Computed values

SevenNet-l3i5 (machine-learned potential) predicts that GaIn2Ag3O6 [C2/m] (remark: without LO-TO splitting) has a top zone-centre optical mode of 580 cm^-1.
PBEsol gives Sn2Au4SbBi [I4/mmm] (remark: without LO-TO splitting) a top zone-centre optical mode of 135 cm^-1.